## GdTiNbN4 (space group Amm2)
DFT-r2SCAN results
density: 7.27 g/cc
crystal binding energy relative to isolated atoms: 6.42 eV atom⁻¹
density of states at the Fermi energy: 0.03 per eV per atom

## Fe2 O8 Os1 Sc1 (space group Cmmm, orthorhombic)
r²SCAN+U results
density: 6.00 g/cc
E_hull (compound itself excluded from the hull): 59 meV/atom

## O3 Pb2 (space group Pcca, orthorhombic)
DFT-r2SCAN results
density: 9.45 g/cc
E_hull (compound itself excluded from the hull): 73 meV/atom
crystal binding energy relative to isolated atoms: 3.86 eV atom⁻¹
lab value: O3 Pb2 (monoclinic, P21/c): density 10.05 g/cm³

## Sr2AgBi (space group Fm-3m)
DFT-r2SCAN results
density: 6.30 g/cc
E_hull (compound itself excluded from the hull): 75 meV/atom
crystal binding energy relative to isolated atoms: 2.91 eV atom⁻¹

## Co1 Ge1 O3 (space group R3̄, rhombohedral)
r²SCAN+U results
density: 6.03 g/cc
E_hull (compound itself excluded from the hull): 4 meV/atom

## Cu1 P2 Y1 (space group P4/nmm, tetragonal)
DFT-PBE results
density: 5.25 g/cc
E_hull (compound itself excluded from the hull): 13 meV/atom
crystal binding energy relative to isolated atoms: 4.57 eV atom⁻¹
density of states at the Fermi energy: 0.23 per eV per atom

## Mo3 O8 Tl1 (space group P3̄m1, trigonal)
DFT-r2SCAN results
density: 4.82 g/cc
E_hull (compound itself excluded from the hull): 43 meV/atom
crystal binding energy relative to isolated atoms: 5.42 eV atom⁻¹

## As2 Cs1 Sb1 Zn4 (space group P4/mmm, tetragonal)
DFT-r2SCAN results
density: 5.59 g/cc
E_hull (compound itself excluded from the hull): 15 meV/atom
crystal binding energy relative to isolated atoms: 2.19 eV atom⁻¹
density of states at the Fermi energy: 0.03 per eV per atom

## B2 Ca1 O4 (space group I4̄, tetragonal)
DFT-r2SCAN results
density: 3.16 g/cc
crystal binding energy relative to isolated atoms: 6.53 eV atom⁻¹
lab value: B2 Ca1 O4 (calciborite, Pccn): density 2.88 g/cm³

## Cu4 Mn5 Ni6 Sb5 (space group I4̄, tetragonal)
DFT-r2SCAN results
density: 8.65 g/cc
E_hull (compound itself excluded from the hull): 212 meV/atom
crystal binding energy relative to isolated atoms: 3.69 eV atom⁻¹
density of states at the Fermi energy: 0.30 per eV per atom

## Br8 Ga2 Hg3 (space group P1̄, triclinic)
r²SCAN+rVV10 results
density: 5.77 g/cc
E_hull (compound itself excluded from the hull): 0 meV/atom
crystal binding energy relative to isolated atoms: 2.29 eV atom⁻¹

## Bi1 In1 Se2 (space group R3̄m, rhombohedral)
r²SCAN+rVV10 results
density: 7.03 g/cc
E_hull (compound itself excluded from the hull): 81 meV/atom
crystal binding energy relative to isolated atoms: 3.09 eV atom⁻¹